Calculated properties

Crystal; Space group; Case; Theory; Result
LaNi2C4; No. 141; same cell size and shape as LaNi2O4; hybrid DFT (HSE06); average DOS within approximately ±0.4 eV of the Fermi level 0.160 states/eV per atom
Hf4FeZn3; No. 123; in the ferromagnetic phase; hybrid DFT (HSE06); "average DOS within approximately ±0.4 eV of the Fermi level 0.339 states/eV per atom; electron spin polarization in an energy window around EF 13.50 %; largest single-site spin moment (m_max) 1.872 Bohr magnetons"